DFT results

At the PBE0-D3(BJ) level, the gas-phase reaction BH2 → BH + H shows a R(B-H_LG) in the reactant, LG = leaving group of 1.191 Å, an overall Wiberg-Mayer bond order between the leaving ligand and the rest of the complex of 1.00, a relaxed force constant of the bond that breaks of 385 N/m, an atoms-in-molecules (AIM) charge on the leaving ligand in the reactant of -0.64 e and a non-ZPE-corrected dissociation energy to fragments in their unrelaxed geometries of 383 kJ mol⁻¹.